Simulation summary

According to r2SCAN meta-GGA, LaPd2Ga2 [P4/nmm] has a total magnetic moment per atom of 0.0 μB per atom.

At the r2SCAN meta-GGA level, double perovskite MnNiBi2O6 [No. 14] shows a cell volume per atom of 12 Å³/atom.

At the PET-MAD, on structures that it relaxed and DFT didn't level, a (1 1 0) slab of tetragonal NiCs2O2 [No. 139] (remark: on (110), C next to Ni, H to Ni and O) shows a CH4 dissociation barrier starting from the gas-phase molecule, with energies and relaxed structures from a machine-learned interatomic potential of 1.734 eV, a dissociation barrier of adsorbed CH4 (MLIP, on MLIP-relaxed structures) of 1.98 eV and an E_TS for CH4 dissociation (relaxed and evaluated with an ML potential) of 1.73 eV.

According to HSE06 hybrid DFT, orthorhombic BaBiO4B [No. 33] has a calculated bandgap of 5.1 eV.

At the RPA, on RPBE's structures level, a (10-14) slab of rhombohedral Ti2CN [No. 166] (sites: 1) shows a RPA adsorption energy of H of 0.20 eV.

According to r2SCAN+rVV10, a (10-11) slab of hexagonal ScTe [No. 194] has a surface energy of 0.8 J/m².

At the r2SCAN+U level, tetragonal NiAs2O4 [No. 135] shows a density of 4.70 g/cm³ and an energy relative to competing phases of -39 meV atom⁻¹.

At the HSE06 hybrid DFT level, tetragonal SnBa3O5 [No. 130] shows a calculated direct gap E_g^dir of 3.39 eV and a density of 5.66 g/cm³.

According to r2SCAN meta-GGA, cubic AgAc [No. 221] has a density of 9.00 g/cm³, an energy relative to competing phases of 11 meV atom⁻¹, a cohesive energy of 3.47 eV atom⁻¹ and an electronic DOS g(E_F) of 0.54 per eV per atom.

According to DFT (PBEsol), Hf5Sb3 [Pnma] has a cell volume per atom of 21 Å³/atom.

According to HSE06 hybrid DFT, tetragonal AgPN2 [No. 122] has an enthalpy of formation of -0.1 eV atom⁻¹.

At the r2SCAN meta-GGA level, a (11-22) slab of hexagonal GaInZn4O7 [No. 194] shows a surface energy of 1.3 J/m².